{"formula": "Y2SnSe", "sg": "R-3m", "xc": "r²SCAN+rVV10", "unscreened free-electron (Drude) plasma energy [eV]": 2.68, "smallest principal Drude plasma energy ħω_p [eV]": 2.27, "lowest plasmon frequency [eV]": 15.04, "solar absorptance of an opaque sample [%]": 58, "visible light transmittance of a 10 nm film [%]": 36, "width of the hyperbolic frequency range [eV]": 0.00}